DFT results

Q: What does r2SCAN give for a Fe_{Ti} center in anatase TiO₂ (space group No. 141) (minimum-energy configuration at every charge state) (remark: not checked against measurements)?
A: The relaxation volume (charge 0) is -1.6 Å³.

Q: What does r2SCAN give for a Re_{Al} center in B2 NiAl (space group No. 221) (remark: not checked against measurements)?
A: The relaxation volume is 3.6 Å³, the local moment on the solute is 0.9 μB, the change in the total moment from the defect is 1.9 μB, the slope of the formation energy with tensile biaxial strain in the (001) plane is -28 meV/% and the slope of the formation energy with tensile strain under uniaxial stress along [100] is -9 meV/%.

Task: estimate the r2SCAN result for a Cr_{Ti} center in rock-salt TiC (remark: not checked against measurements).
Answer: relaxation volume -2.8 Å³, local moment on the solute 1.8 μB, change in the total moment from the defect 1.9 μB, slope of the formation energy with tensile biaxial strain in the (001) plane 69 meV/% and slope of the formation energy with tensile strain under uniaxial stress along [100] 28 meV/%

Q: What does PBEsol give for interstitial Zn in bixbyite In2O3 (space group Ia-3) (in the lowest form on its migration path) (remark: not checked against measurements)?
A: The relaxation volume (charge +2, Fermi level at the valence band top) is 8.8 Å³ and the relaxation volume (charge +2, Fermi level at the conduction band bottom) is 19.4 Å³.